| Formula | Space group | System | experiment | Theory | Remark | Result |
|---|---|---|---|---|---|---|
| MnFeHfN3 | Pmm2 | - | - | r²SCAN | the magnetic order is undecided | maximum magnetic moment on an individual atom 3.78 μB; volume magnetization μ0M 0.40 T; absolute DOS spin polarization at EF 5 %; ferromagnetic stabilization energy relative to the lowest competing magnetic order -363 meV per magnetic atom |
| monoclinic Na2Ni2(SO4)3 | C2/c | - | - | r²SCAN+U | - | density 3.32 g/cm3; signed distance to the hull of all other phases (positive above) -1 meV per atom |
| triclinic CrRuF8 | P-1 | - | - | r²SCAN+U+rVV10 | - | maximum magnetic moment on an individual atom 2.03 μB; volume magnetization μ0M 0.00 T; absolute DOS spin polarization at EF 100 %; ferromagnetic stabilization energy relative to the lowest competing magnetic order -60 meV per magnetic atom |
| orthorhombic BaIrTe3 | Pnma | - | - | r²SCAN | - | density 7.71 g/cm3 |
| triclinic CoSiTe4 | P1 | - | - | r²SCAN+rVV10 | the magnetic order is undecided | net spin moment 0.0 μB/atom |
| orthorhombic ferrous oxide (FeO) | Immm | gap: HSE06, wavelength: 589, thickness: 500 | FeO (Fm-3m): refractive index = 2.32 (at 589 nm, approximate value) | r²SCAN+U with independent particles and HSE06's gap, at long wavelengths | - | index of refraction n(λ → ∞) at the independent-particle level 2.18; static birefringence Δn (IPA) 0.047 |
| monoclinic ZnTi2Te4 | C2/m | - | - | r²SCAN | - | heat of formation -0.7 eV/atom |
| La7LuCu6O21 | R-3 | - | - | r²SCAN+U | - | heat of formation -2.5 eV/atom |
| orthorhombic Zr2Ge3 | C222_1 | - | - | r²SCAN | - | net spin moment 0.0 μB/atom |
| Rh2TiS5 | R-3c | - | - | the learned potential PET-MAD, at its own relaxed structure and not DFT's | - | volume V after geometry optimisation with a machine-learned force field 17.65 Å^3/atom; E_f (MLIP energies, MLIP-relaxed geometries) -0.890 eV/atom; formation energy with respect to competing phases, with relaxations and energies from the same ML interatomic potential 68 meV per atom |
| FeSi3 | P-1 | - | - | the learned potential PET-OMATPES, at its own relaxed structure and not DFT's | - | volume V after geometry optimisation with a machine-learned force field 14.19 Å^3/atom; E_f (MLIP energies, MLIP-relaxed geometries) -0.031 eV/atom; formation energy with respect to competing phases, with relaxations and energies from the same ML interatomic potential 165 meV per atom |
| monoclinic Sr2MgAlN3 | P2_1/c | - | - | r²SCAN | - | mean atomic volume 15 Å^3/atom |
| cubic Li3TiN2 | Ia-3 | - | - | r²SCAN | - | net spin moment 0.0 μB/atom |
| monoclinic Nb3N2 | C2/m | - | - | r²SCAN | - | density 8.23 g/cm3; signed distance to the hull of all other phases (positive above) 26 meV per atom; E_coh 6.92 eV/atom; total density of states (TDOS) at EF 0.32 per eV per atom |
| Ti4CN2 | R-3m | no spin | - | r²SCAN+rVV10 | - | heat of formation -1.5 eV/atom |
| tetragonal TiMn2N | I4/mmm | - | - | r²SCAN | - | elastic shear modulus 102 GPa; modulus of elasticity 245 GPa |
| cubic KMn2H6 | Fm-3m | - | - | r²SCAN | - | elastic shear modulus 36 GPa; modulus of elasticity 88 GPa |
| hexagonal GaMoO2 | P-6m2 | - | - | r²SCAN | - | net spin moment 0.0 μB/atom |
| Al4B6O15 | R3 | - | - | GW (G0W0 from r²SCAN) | - | calculated band-gap energy 9.3 eV |
| LaTm4OsTe4 | Cm | - | - | r²SCAN+rVV10 | 4f levels left out | calculated band-gap energy 0.0 eV |
| BaSb2O6 | P-31m | - | - | HSE06 | - | calculated min. direct gap 4.94 eV |
| trigonal CaMn2F6 | P-3m1 | double counting: following, bands: r2scan, kelvin: 600 | - | r²SCAN+DMFT at 600 K, paramagnetic | - | paramagnetic DFT+DMFT gap 7.1 eV; largest long-lived local moment along one axis in paramagnetic DMFT 4.93 μB; maximum root-mean-square z component of the instantaneous local moment in DMFT 4.94 μB |
| K4Mo2O7(O2) | Cm | - | - | G0W0 from r²SCAN | - | smallest direct energy gap from single-shot GW with r²SCAN orbitals and eigenvalues 6.47 eV; offset of the smallest direct gap above the band gap in G0W0 starting from r2SCAN 0.00 eV |
| triclinic Cs8Pb3Sn2S4 | P1 | start: r²SCAN | - | GW (G0W0 from r²SCAN) | - | calculated band-gap energy 1.9 eV |